Calculations on a neutral C vacancy in V4GaC2 (space group Cmcm) with r2SCAN yield a total magnetic moment change ΔM upon vacancy formation of 0.28 μ_B.
Calculations on a neutral vacancy on the In sublattice in 2H-indium monoselenide (space group P6₃/mmc) with LDA yield a total magnetic moment change ΔM upon vacancy formation of 0.00 μ_B.
Calculations on a neutral vacancy on the N sublattice in Dy₂Zr₂N₃ (space group C2/m) with r2SCAN (remark: 4f moments left out) yield a total magnetic moment change ΔM upon vacancy formation of 0.00 μ_B.
With r2SCAN, we obtain for a neutral Ga vacancy in Ba2AgGa7 (space group P-4m2) a total magnetic moment change ΔM upon vacancy formation of 0.00 μ_B.
With r2SCAN, we obtain for a neutral Hf vacancy in Hf2TiO6 (space group Pbcn) a total magnetic moment change ΔM upon vacancy formation of 0.00 μ_B.
With r2SCAN+U, we obtain for a neutral vacancy on the O sublattice in MgFeGaO₄ (space group Imma) a total magnetic moment change ΔM upon vacancy formation of 2 μ_B.
Calculations on a neutral vacancy on the N sublattice in ScZr₄N (space group C2/c) with r2SCAN yield a total magnetic moment change ΔM upon vacancy formation of 0.00 μ_B.
Calculations on a neutral vacancy on the N sublattice in Al₂Ti₅N₃ (space group R-3m) with r2SCAN yield a total magnetic moment change ΔM upon vacancy formation of 0.00 μ_B.